With r²SCAN+D3(BJ), we obtain for a 2D form of Sn2Se3 (tin sesquiselenide) (No. 166) (3 ML) a work function of 5.04 eV.